crystal & space group & system & method & remark & result \\
\hline
amorphous InGaZnO$_4$ generated with a cooling rate of 3 K/ps & - & O atom (bonded to 3 In and 1 Zn; 3.38 Å from the defect) at an O vacancy (charge 0; the missing O was bonded to 1 In, 1 Ga and 1 Zn; nearest metals Zn at 1.5 Å, In at 1.6 Å, Ga at 2.6 Å, Ga at 3.3 Å and In at 3.7 Å) & LAK on r2SCAN geometries & such values missed their lab check; a learned potential made the glass & quadrupole coupling C_Q of ¹⁷O -2.07 MHz \\
amorphous In-Ga-Zn-O (In:Ga:Zn = 1:1:2) & - & O atom (bonded to 1 In, 1 Ga and 2 Zn; 2.74 Å from the defect) at an O vacancy holding one H (charge -1; as H on metal; the missing O was bonded to 2 In and 2 Zn; nearest metals Zn at 1.7 Å, Zn at 2.0 Å, In at 2.1 Å, In at 2.1 Å and In at 3.1 Å) & r2SCAN meta-GGA & such values missed their lab check; a learned potential made the glass; it may ionize in a larger cell; metals trap two of the electrons, and in HSE06 such forms are almost never as stable as charge +1 & quadrupole coupling C_Q of ¹⁷O -3.55 MHz; field-gradient asymmetry η 0.56 \\
(101)-oriented alpha-cristobalite SiO$_2$ with a silanol number of 4.9 OH/nm2 (all single silanols) & - & reaction O-AlEt2* + N2H4 → O-AlEt(NHNH2)* + C2H6 (co-reactant's ligand exchange; following O-H* + AlEt3 → O-AlEt2* + C2H6; the grafted Al is bonded to one O and one OH of the surface), calculated in a cell of 1.63 square nanometers & r2SCAN+rVV10 & - & Al-N distance at the transition state (a bond that the reaction forms) 1.98 Å; H-O distance at the transition state (a bond that the reaction forms) 1.65 Å; H-C distance at the transition state (a bond that the reaction forms) 1.30 Å; N-H distance at the transition state (a bond that the reaction breaks) 1.06 Å; O-H distance at the transition state (a bond that the reaction breaks) 1.36 Å; Al-C distance at the transition state (a bond that the reaction breaks) 2.11 Å \\
N diffusion in bulk hcp Ti & - & - & r2SCAN meta-GGA & this method missed its lab check & migration barrier of the interstitial N 2.50 eV \\
Ge(001)-2×1:H (otherwise fully H-covered) at −1.5% in-plane strain & - & reaction Cl* + H* → HCl(g) (recombinative desorption) at neighbouring atoms of two dimers in one row (Ge-Cl and Ge-H), cell cross-section 2.48 nm² parallel to the surface & rev-vdW-DF2//r2SCAN+rVV10 & r2SCAN+rVV10 missed its lab check on barriers; no saddle was found & activation barrier 1.91 eV; overall barrier (largest rise from any state to a later one, desorption included) 1.91 eV \\
wurtzite gallium mononitride & - & Fe$_{\mathrm{Ga}}$–Mg$_{\mathrm{Ga}}$, charge 0, spin 2, about Cs symmetry, nucleus: N with 1 Fe at 1.93 Å and 3 Ga at 1.96 to 1.98 Å, 1.93 Å from the atom with the most spin & r2SCAN on HSE06 geometries & in a test radical the isotropic part was over 25% off the all-electron value & isotropic ¹⁴N hyperfine coupling a 6.96 MHz; axial ¹⁴N hyperfine coupling b (A∥ = a + 2b) 1.37 MHz \\
hydroxylated monoclinic ZrO$_2$(-111) surface (4.5 bridging OH/nm²) & - & C atom (bonded to 2 H, C and Al, and to Zr of the surface) of intact adsorbed AlEt3, 0.75 nm⁻² coverage & PBEsol ΔSCF on r2SCAN+rVV10 geometries & not checked against measurements; a bond of the surface opens & core-level C 1s binding-energy shift (relative to C bonded to 2 H, C and Al in gaseous AlEt3) -1.26 eV \\
[Sc(NH$_2$O)(H$_2$O)$_5$]²⁺(aq) & - & distorted pentagonal bipyramidal, singlet, ligand bound by 1 O on N and 1 amine N; ligand, in any protonation state: hydroxylamine & B3LYP-D4/C-PCM with no outer waters & - & highest harmonic wavenumber 3842 cm-1 \\
hydroxylated MgO(111), with 13.1 bridging OH per nm², after replacing 9.8 OH per nm² by F & - & removal of one surface atom as MgF2(g), 0.92 nm² cell & r2SCAN+rVV10 & not checked against measurements; an upper bound & removal energy (at the easiest site found, with any ligands taken from the surface) 7.05 eV \\
a-InZnO (In:Zn = 1:3) & - & Zn atom (bonded to 3 O; to 4 O without the defect; 3.53 Å from the defect) at interstitial H (charge -1; as H on metal; nearest metals Zn at 1.6 Å, Zn at 1.7 Å, Zn at 2.8 Å, Zn at 3.1 Å and Zn at 3.2 Å) & r2SCAN meta-GGA & such values missed their lab check; a learned potential made the glass; usually not the lowest form at this charge; includes a lasting rearrangement of the glass & quadrupole coupling C_Q of ⁶⁷Zn 55.4 MHz; field-gradient asymmetry η 0.28 \\
a bilayer of PtSSe (Se-Pt-S from the bottom) on ZrS2 in AbC AcB stacking & - & sites lettered from the bottom, anions in capitals, strained to a common lattice & DFT-LDA & not checked against measurements & interlayer spacing between the facing atomic planes 2.852 Å; electrostatic potential step (vacuum above minus below) -612.0 mV; interlayer shear mode of rigid layers 18.4 cm-1; interlayer breathing mode of rigid layers 38.4 cm-1 \\
pristine am-Al$_2$O$_3$ surface & - & N atom (bonded to H and 2 C, and to Al of the surface) of intact adsorbed HNMe2, 0.90 nm⁻² coverage & PBEsol ΔSCF on r2SCAN+rVV10 geometries & one small patch, and a learned potential made the glass & core-level N 1s binding energy (from the vacuum level of the adsorbate-free surface, calibrated to one measured line) 406.86 eV \\
the aqueous cleavage of the Ge-Ge bond of GeH(GeH3)2-GeH3 (a cluster model of germanium) by water (helped by NH3) & - & 3 further explicit waters, etchant at 1 mol/L, direct path with no adduct & PBE0-D3(BJ)/SMD//B3LYP-D4 & this method missed its lab check; no saddle was found, so a constrained structure stands in for it & Gibbs energy of the first transition state relative to the separated reactants (Ge-O forms and Ge-Ge breaks, 25 °C) 130.8 kJ/mol \\
gaseous PH2(NEtMe) & - & name: (ethylmethylamino)phosphine & G0W0@ωB97X-D3(BJ)//ωB97X-D3(BJ) & - & binding energy of occupied level 7 (counted from the highest, with levels of like energy grouped) 14.2 eV; binding energy of occupied level 8 (counted from the highest, with levels of like energy grouped) 14.6 eV; binding energy of occupied level 9 (counted from the highest, with levels of like energy grouped) 15.2 eV; binding energy of occupied level 10 (counted from the highest, with levels of like energy grouped) 16.2 eV; binding energy of occupied level 11 (counted from the highest, with levels of like energy grouped) 18.8 eV \\
Cl-terminated Si(100)-(2×1), one Cl per dimer atom & - & etch step Cl(g) → Cl (on its neighbour Si), with none of the surface's bonds parted (the first reaction of Cl• near the C-Si back bond of (*Si)2(*SiCl)CCl; C in place of the reacting Si atom), simulation cell with a 1.18 nm² cross-section parallel to the surface & HSE06-D3(BJ)//r2SCAN+rVV10 & not checked against measurements; a structure isn't fully relaxed; its electronic state is in doubt; without the halogen atom's spin-orbit coupling & reaction energy (from the separated reactants to the product) -1.38 eV \\
nickel disilicide (NiSi$_2$) & Fm-3m & fluorine trapped by the silicon vacancy & RPBE on rescaled r2SCAN geometries & not checked against measurements & log10 of the vacancies per host atom needed to trap half of the F (100 °C) -18.0; log10 of the vacancies per host atom needed to trap half of the F (400 °C) -10.5; log10 of the vacancies per host atom needed to trap half of the F (800 °C) -7.0 \\